- CsLi2Cl3 in P-4m2: r2SCAN G_Hill 11.22 GPa, VRH-averaged elastic modulus E 28.96 GPa, C11 40.44 GPa, C12 11.06 GPa, C13 19.17 GPa
- ZrTiMoN3 in I4mm: MACE-MPA-0 (machine-learned potential) G_Hill 101.8 GPa, VRH-averaged elastic modulus E 268.9 GPa, C11 443.0 GPa, C12 253.4 GPa, C13 149.1 GPa, C33 324.8 GPa
- Sn2Si6C7Ge in R3m: PET-OMAD-S (machine-learned potential) G_Hill 97.33 GPa, VRH-averaged elastic modulus E 243.3 GPa, C11 292.1 GPa, C12 88.52 GPa, C13 87.80 GPa, C33 349.2 GPa
- CoPS (cobalt phosphosulfide) in P213: PBEsol G_Hill 138.9 GPa, VRH-averaged elastic modulus E 330.5 GPa, C11 421.2 GPa, C12 55.87 GPa, C44 115.5 GPa